[DFT (PBEsol)] hydroxylated α-cristobalite SiO2(101) (single silanols, 4.9 OH/nm²), band of the bend of OH bonded to Si (mixed with the antisymmetric Al-O stretch of OH bonded to Al; the lower in wavenumber of 2 such; one mode per cell) at the reacting site before the step Al-O-H* + Hf(NMe2)4 → Al-O-Hf(NMe2)3* + HNMe2 (earlier: AlMe3 monomer binds at O-H and loses Me as CH4, then H2O replaces the grafted group's Me with OH, releasing CH4 (twice)), supercell cross-section 1.6 nm² (remark: not checked against measurements; less sure, as it couples to atoms that were held): IR intensity per cell with the field normal to the surface = 3.4 km/mol